Calculated properties

CoH<sub>10</sub>P<sub>4</sub>O<sub>16</sub> (space group #2) was studied in r2SCAN+U+rVV10, where its distance to the convex hull equals 0.0 meV atom⁻¹ and its density equals 2.57 g/cm³.
Within r2SCAN + SOC, electrons in D022 NbAl3 (space group I4/mmm) (remark: The undoped crystal's own electrons and holes change the coefficient by 10 μV/K or more up to 10²⁰ per cm³ at 300 K, up to 10²⁰ at 600 K and up to 10²¹ at 900 K, and the second set's often at heavier doping and lower temperature too. Those values, of which some even have their sign reversed, hang on the overlap, and on giving electrons and holes the same relaxation time. HSE06 gives these bands no gap) is found to have a thermoelectric power at 900 K and a carrier density of 1e+18 cm⁻³ of 19 μV K⁻¹, a thermoelectric power at 900 K and a carrier density of 1e+19 cm⁻³ of 18 μV K⁻¹, a thermoelectric power at 900 K and a carrier density of 1e+20 cm⁻³ of 14 μV K⁻¹ and a thermoelectric power at 900 K and a carrier density of 1e+21 cm⁻³ of -30 μV K⁻¹.
Free carriers (electrons) in RhSi<sub>3</sub>P<sub>3</sub> (space group #4) was studied in r2SCAN + SOC, where its thermoelectric power at 600 K and a carrier density of 1e+18 cm⁻³ equals -674 μV K⁻¹, its thermoelectric power at 600 K and a carrier density of 1e+19 cm⁻³ equals -476 μV K⁻¹, its thermoelectric power at 600 K and a carrier density of 1e+20 cm⁻³ equals -281 μV K⁻¹ and its thermoelectric power at 600 K and a carrier density of 1e+21 cm⁻³ equals -109 μV K⁻¹.
Within PBEsol + SOC, Cu2HfIn (space group Fm-3m) is found to have a ħΩ_p of 5.5 eV, a v<sub>F</sub>,rms of 0.75 ×10⁶ m/s, a logarithmic moment ω<sub>ln</sub> of the Eliashberg function of 12 meV, a root-mean-square phonon energy ħω_2 weighted by electron–phonon coupling of 14 meV, an EPC constant λ × second moment of the phonon energy ⟨ω²⟩ of 55 meV² and a phonon energy at which the cumulative electron-phonon coupling λ(ω) reaches half its total of 11 meV.
Ga<sub>2</sub>InSb<sub>3</sub> (space group #9) was studied in r2SCAN+rVV10 and r2SCAN, where its average LO phonon energy equals 26 meV.
Within DFT (r2SCAN), Ag<sub>2</sub>Pd<sub>3</sub>Ba (space group #191) is found to have a maximum phonon energy of 27 meV.
VCu<sub>3</sub>Te<sub>3</sub>S (space group #160) was studied in r2SCAN + SOC (remark: The undoped crystal's own electrons and holes change the coefficient by 10 μV/K or more up to 10¹⁸ per cm³ at 600 K and up to 10¹⁹ at 900 K, and the second set's often at heavier doping and lower temperature too. Those values hang on the gap, and on giving electrons and holes the same relaxation time. r2SCAN usually makes a gap too narrow. HSE06 gives these bands a gap of 0.99 eV), where its undoped electrical conductivity over relaxation time along the a axis at room temperature equals 7.8e-05 ×10¹⁸ per Ω m s, its undoped electrical conductivity over relaxation time along the a axis at 600 K equals 0.049 ×10¹⁸ per Ω m s, its undoped electrical conductivity over relaxation time along the a axis at 900 K equals 0.50 ×10¹⁸ per Ω m s, its intrinsic σ/τ along c at room temperature equals 5.2e-05 ×10¹⁸ per Ω m s, its intrinsic σ/τ along c at 600 K equals 0.032 ×10¹⁸ per Ω m s and its intrinsic σ/τ along c at 900 K equals 0.36 ×10¹⁸ per Ω m s.
K2SbF5 (space group Cmcm) was studied in DFT (r2SCAN) (remark: has imaginary modes), where its ω<sub>LO</sub>,max equals 571 cm-1.
Within DFT (r2SCAN), Zn<sub>6</sub>YCa<sub>5</sub> (space group #65) is found to have a v<sub>F</sub>,rms of 0.59 ×10⁶ m/s, a logarithmic moment ω<sub>ln</sub> of the Eliashberg function of 11 meV, a root-mean-square phonon energy ħω_2 weighted by electron–phonon coupling of 14 meV, an EPC constant λ × second moment of the phonon energy ⟨ω²⟩ of 82 meV², a phonon energy at which the cumulative electron-phonon coupling λ(ω) reaches half its total of 10 meV and a maximum phonon energy of 24 meV.
SrFe12O19 (space group P63/mmc) was studied in r2SCAN+U and HSE06, where its electronic dielectric constant equals 5.56, its ε<sub>ion</sub> equals 18.6, its index of refraction equals 2.36, its optical birefringence equals 0.141, its optical reflectivity at photon energies below E<sub>g</sub> equals 0.163 and its electronic part of the polarisability (α<sub>el</sub>) equals 50.0 Å³ per formula unit.
Within r2SCAN+rVV10, GaAgSiSe<sub>4</sub> (space group #82) (600 K) is found to have a lattice contribution to the thermal conductivity along a within one grain of size 100 nm of 0.70 W/mK, a lattice contribution to the thermal conductivity along b within one grain of size 100 nm of 0.70 W/mK and a lattice contribution to the thermal conductivity along c within one grain of size 100 nm of 0.81 W/mK.
Within DFT (r2SCAN), GaAuS<sub>2</sub> (space group #9) is found to have an ω<sub>LO</sub>,max of 401 cm-1.